Computed values

We ran AM05 on gamma-Mg$_{2}$GeO$_{4}$ (biaxially strained by +2.25% in the (001) plane, cell otherwise fixed) (remark: doubtful) and found that its harmonic average of the effective mass of holes over crystal directions is 0.898 m_e.
We ran DFT (PBEsol) on half-Heusler VCoSn (F-43m) and found that its electron effective mass is 0.40 m_e.